{"compound": "monoclinic F9K3Na2Rh", "space_group": "#12", "method": "r²SCAN", "largest local spin moment inside an integration sphere [μ_B]": 0.58}
{"compound": "trigonal CaF6Rh", "space_group": "#149", "method": "r²SCAN", "largest local spin moment inside an integration sphere [μ_B]": 0.58}